First-principles data

Q: What does r2SCAN with HSE06 band edges give for W replacing Ga in zinc-blende GaAs [#216] (with the pure elements as reservoirs) (remark: not checked against measurements)?
A: The formation energy ΔEf with the Fermi level at the center of the bandgap is 3.37 eV and the equilibrium charge state for a mid-gap Fermi level is 1 e.

Task: estimate the r2SCAN with HSE06 band edges result for substitutional Be in diamond (C) (with the pure elements as reservoirs) (remark: an unsure finite-size correction; not checked against measurements).
Answer: formation energy ΔEf with the Fermi level at the center of the bandgap 3.69 eV and equilibrium charge state for a mid-gap Fermi level -2 e

Q: What does r2SCAN with HSE06 band edges give for Si replacing N in ScAl7N8 [#8] (an ordered alloy, on the 2a site with 4 Al neighbours at a mean 1.94 Å, with the pure elements as reservoirs) (remark: not checked against measurements)?
A: The formation energy ΔEf with the Fermi level at the center of the bandgap is 7.45 eV and the equilibrium charge state for a mid-gap Fermi level is 0.00 e.

Q: What does rev-vdW-DF2 with HSE06 band edges give for Bi replacing In in InAl7N8 [#8] (an ordered alloy, with the pure elements as reservoirs) (remark: not checked against measurements)?
A: The formation energy ΔEf with the Fermi level at the center of the bandgap is 3.38 eV and the equilibrium charge state for a mid-gap Fermi level is 1 e.